## NaMg₂AlSeS₃ (Cm, No. 8), -2% biaxial strain in the (010) plane
GLLB-SC results
calculated smallest valence-to-conduction band gap at the same k-point: 5.962 eV

## CoCu₃Al₆ (P3m1, No. 156)
DFT-PBEsol results
bulk modulus B: 125 GPa

## ZrNbVN₃ (Imm2, No. 44), -1.6% biaxial strain in the (001) plane
DFT-PBEsol results
V/N: 10 Å³/atom

## Pd5Si (Cmmm)
DFT-PBEsol results
calculated electronic band gap: 0.0 eV